Within rev-vdW-DF2, the dissociation of adsorbed CH₃CH₂C(O)CHCHCHCH into adsorbed CH₃CHC(O)CHCHCHCH and H on Ir(111) (remark: this method missed its lab check) is found to have an activation energy from the adsorbed reactant of 0.49 eV. Within RPBE on rescaled rev-vdW-DF2 geometries, one Ni-for-Al substitution 5.3 Å deep in Al₃Ta(110) with Al termination (remark: the same calculation in rev-vdW-DF2 missed its lab check on pure metals) is found to have an energy change on replacing one Al with Ni (solid Al and ferromagnetic solid Ni reservoirs) of 0.18 eV. Within HSE06, a complex of antisite O on the N sublattice and the H interstitial in Si₂N₂O (Cmc2₁) (charge +1, spin 1/2, about C1 symmetry, nucleus: N with 3 Si at 1.69 to 1.75 Å, 2.53 Å from the atom with the most spin) (remark: this charge is never the stable one) is found to have a ¹⁴N principal hyperfine coupling constant (smallest in magnitude) of 5.04 MHz, a ¹⁴N HFC principal value Aii (second largest in magnitude) of 5.05 MHz, a principal ¹⁴N hyperfine coupling constant of largest magnitude of 11.0 MHz and a core-polarization correction to the ¹⁴N Fermi-contact hyperfine coupling of -1.69 MHz. Within rev-vdW-DF2, the reaction CH2C(O)O* → CHC(O)O* + H* on Mo(110) (remark: not checked against measurements) is found to have a ΔEr (each adsorbed species calculated separately) of 0.02 eV. Within B3LYP-D4/C-PCM, the second transition state in the aqueous cleavage of the Si-O bond of Si(CH3)3-OSi(OH)3 (a cluster model of a silylated oxide or low-k film) by water (helped by ethylenediamine) (3 further explicit waters, etchant at 1 mol/L, associative path; at this point: Si-O breaks) is found to have a length of the Si–O bond to the leaving group of 2.291 Å and an unsigned wavenumber of the imaginary mode of 78 cm⁻¹. A Ga atom (bonded to 1 O at 1.83 Å and 3 N at 1.99 to 2.01 Å; 0.5 Å into the Al0.25Ga0.75N from the interface at the metal face (0001) of Al0.25Ga0.75N) in a stack of SiO₂/Al₀.₂₅Ga₀.₇₅N stack with interfaces on the polar Al₀.₂₅Ga₀.₇₅N faces was studied in HSE06 (remark: one small model of the interface), where its Ga IAO charge (ground state) equals 0.95 e. Randomly placed Lu vacancies in Al₃Lu (Pm-3m) (5.8 defects per 100 lattice sites, i.e. 23% of the Lu sublattice, static lattice, directionally averaged) was studied in r2SCAN + Kubo-Greenwood on PBEsol geometries (remark: not checked against measurements), where its ρ0 equals 52.2 micro-ohm cm and its ratio of residual resistivity ρ0 to defect content equals 9.0 μΩ cm per % of sites. Within r2SCAN+rVV10//rev-vdW-DF2, surface-bound Ru(C₂H₅)Cl₃ on aluminum-terminated RuAl(100) (remark: the same calculation in rev-vdW-DF2 missed its lab check) is found to have a formation energy w.r.t. Ru(s) + CH₄(g) + HCl(g) + H₂(g) of -3.03 eV.